r2SCAN+rVV10 gives the band of the symmetric Ru-C stretch of CH3 bonded to three Ru (one mode per cell) at the reacting site after the step AlMe2(OiPr) → AlMe(OiPr)* + Me* on bare (0001)-oriented Ru (1.0 nm² cell) (remark: such values missed their lab check in r2SCAN+rVV10; the product may have lower forms) a harmonic vibrational wavenumber ν̃ of 401 cm^-1 and a harmonic vibrational frequency upon H-to-D isotopic substitution of 374 cm^-1.
harmonic transition-state theory on optB88-vdW//rev-vdW-DF2 gives the splitting of surface-bound MoO2Br2 into adsorbed MoOBr2 and one oxygen adatom on the silicon-terminated (112) face of tetragonal MoSi2 precovered with 8.1 chlorine atoms per square nanometer (1.24 nm² cell) (remark: the same calculation in rev-vdW-DF2 missed its lab check on clean surfaces' barriers; the surface itself rearranges; an adsorbed state may be short-lived; the layer has a lower arrangement that the search missed; the layer rearranges into a higher form than its reference, and a lower one may exist; may include a further rebuilding of the surface; may be too fast, as any rise to the separated fragments isn't counted) a log₁₀ of the forward rate constant kf (s⁻¹) at 200 °C of 8.3, a log₁₀ of the forward rate constant kf (s⁻¹) at 300 °C of 8.8 and a log₁₀ of the forward rate constant kf (s⁻¹) at 400 °C of 9.2.
r2SCAN with semicore states gives a Ga atom (bonded to 5 O at 1.83 to 2.19 Å) in amorphous GaZnO_x (Ga/Zn = 5/1) (defect-free, quenched sample 4) (remark: such values missed their lab check; a learned potential made the glass) a C_Q(⁷¹Ga) of 21.4 MHz.
r2SCAN with HSE06 band edges gives a Pt_Zn center in orthorhombic MgO2Zn [Pmc21] (an ordered alloy) (remark: such peaks were too low in GaN) a PL peak position for radiative hole capture by the 0 charge state of 1.14 eV.
r2SCAN+rVV10//rev-vdW-DF2 predicts that the reaction of adsorbed RhCl3 with adsorbed B to give adsorbed RhCl2 and adsorbed BCl on Rh(111) pre-covered with 23.8 B atoms per nm² (1.01 nm² cell) (remark: the same calculation in rev-vdW-DF2 missed its lab check on clean surfaces' barriers; the surface itself rearranges; the layer rearranges into a lower form than its reference; an adsorbed state may be short-lived; it may split as it lands; the layer has a lower arrangement that the search missed; the barrier may be too high, as the path starts above the reactants' lowest state; the slab's lower magnetic state isn't used) has a ΔE‡ from the separately adsorbed reactants of 1.40 eV.
r2SCAN+rVV10//rev-vdW-DF2 gives the reaction Ir(EtCp)(cod)* → Ir(cyclo[C(CHCH3)CHCHCHCH])(cod)* + H* on Ir(111) precovered with 3.7 CO per nm² (1.61 nm² cell, cod: 1,5-cyclooctadiene) (remark: the same calculation in rev-vdW-DF2 missed its lab check on clean surfaces' barriers; it binds differently on the clean surface) a ΔETS relative to the clean surface (gas-phase reference for both) of 0.01 eV.
r2SCAN+rVV10 gives monoclinic (P21/c) HfO2 with La on 12.5% of the cation sites and compensating vacancies on 3.12% of the O sites, with the dopants filling adjacent cation planes in turn, normal to the polar phase's b axis (stress-free, Hf28La4O62 cell) (remark: not checked against measurements) a direction-averaged optical permittivity of 4.55.
HSE06 gives a Co_Mg center in cubic CdMg3Te4 [P-43m] (an ordered alloy) (remark: this method missed its lab check on levels) a zero-phonon transition energy for hole capture by the q = -1 defect of 2.28 eV, a reorganization energy for hole capture by the q = -1 defect of 0.20 eV, a mean energy of the phonons coupled to hole capture by a centre of charge -1 of 24 meV, a lower bound on the electron–phonon coupling strength (Huang–Rhys S) for hole capture at defect charge -1 of 8.6, a classical activation barrier to radiationless hole capture at a centre of charge -1 of 5.31 eV and a PL peak position for radiative hole capture by the -1 charge state of 2.08 eV.
r2SCAN on HSE06 geometries predicts that the Si_Zr–Y_Zr pair in m-zirconium oxide (charge 0, spin 1/2, about C1 symmetry, nucleus: Zr with 7 O at 2.03 to 2.28 Å, 4.24 Å from the atom with the most spin) (remark: a lower, rearranged state exists) has a CQ(⁹¹Zr) of 25.1 MHz and a Voronoi spin population of the atom of 0.009 electrons.
rev-vdW-DF2 predicts that the reaction SiH2I2* → SiH2I* + I* on Si-terminated NiSi2(111) precovered with 6.1 I per nm² (1.15 nm² cell) (remark: not checked against measurements) has a reaction energy with each species adsorbed separately of 0.03 eV.
TASK predicts that a germanium vacancy close to the interface between SiO2 and Si0.5Ge0.5(001) strained to the Si lattice constant (3.7 Å into the Si0.5Ge0.5 from interface 1, at a site bonded to 1 Ge + 3 Si) (remark: one site in one model; shallow levels aren't counted) has an energetically favoured charge state with EF at the top of the Si0.5Ge0.5 valence band of 0.00 e and a q(EF = E_CBM), Si0.5Ge0.5 of -2 e.
HSE06 predicts that the C_Si–Pt_Si pair in diamond cubic elemental silicon [Fd-3m] (in its lowest form at each charge) has an ε(0/-1) − Ev of 0.95 eV, a pressure coefficient of the (0/-1) charge transition level with respect to the valence band edge of 2 meV/GPa and a pressure coefficient of the (0/-1) transition level relative to the conduction band, as depth below the CBM of -20 meV/GPa.
r²SCAN gives the (101) surface of TiO2 [P42/mnm] (rutile-type structure, 17.4 Å slab, relaxed in the 1×1 cell, cut between atomic planes 0.97 Å apart, with O outermost on both sides, on one of the slab's two faces, for the Ti atom 0.80 Å below the outermost atom) (remark: may depend on the slab's thickness) an outward displacement relative to the bulk-terminated position, lower of 2 distinct values of -0.08 angstrom, an outward shift from the ideal bulk position, largest of its 2 distinct values of -0.07 angstrom, a displacement parallel to the surface from the ideal bulk site of 0.25 angstrom, a Bader charge of 2.29 e and a minimum Ti-O distance of 1.801 angstrom.
rev-vdW-DF2 on r2SCAN+rVV10 geometries predicts that one HF molecule in amorphous As2Se3 (at one cell's bottleneck, centred 2.54 Å from the nearest atom of the undisturbed glass, closest contact H to Se 2.44 Å) (remark: not checked against measurements; a learned potential made the glass) has a gas permeation barrier, taken as the maximum insertion energy along the easiest path through the glass with respect to the free gas of 0.11 eV and a migration energy Em (deepest site to the peak of the lowest-barrier path across the glass) of 0.63 eV.
r2SCAN with semicore states gives a Ga atom (bonded to 5 O at 1.82 to 2.25 Å) in In-Ga-Zn oxide (amorphous, 5:1:3 metal atomic ratio) (defect-free, quenched sample 6) (remark: such values missed their lab check; a learned potential made the glass; the sign means little, as η is near 1) a C_Q(⁷¹Ga) of -20.4 MHz.
rev-vdW-DF2 predicts that CH3C(CH2)CH2* on Hf/N-terminated HfN(100) has an adsorbate net charge from Bader charge analysis of -0.67 e, an adsorbate-induced work function change, one adsorbate per 1.03 nm² of 0.04 eV and a highest harmonic wavenumber of the adsorbate of 3060 cm^-1.